First-principles data

Compound  Symmetry  Case  Theory  Surface energy [J/m²]
orthorhombic BaO7SrTa2  No. 71  (011) surface, terminated by a half layer of Sr over 2 O  DFT (r2SCAN)  1.1
trigonal Bi2Li3Nd  No. 164  (10-10) surface, terminated by Li (out of LiBi) over Bi (out of LiBi) and LiNd  DFT (r2SCAN)  0.7
monoclinic AuCrTe4  No. 10  (100) surface, terminated by Te over Te and AuCr  r²SCAN+rVV10  0.4
monoclinic FH4NO4SSn  No. 14  (010) surface, terminated by H over N  r²SCAN+rVV10  0.3
β-BW  -  (001) surface, terminated by BW over BW  DFT (r2SCAN)  3.6
orthorhombic Hg2MgSe3  No. 44  (010) surface, terminated by HgSe over MgSe  r²SCAN+rVV10  0.3
orthorhombic Ba2Fe2N3  No. 64  (110) surface, terminated by a half layer of N over Ba  DFT (r2SCAN)  0.9
CaCu5-type Co5Y  -  (10-11) surface, terminated by a half layer of Co over Co and YCo2  DFT (r2SCAN)  2.2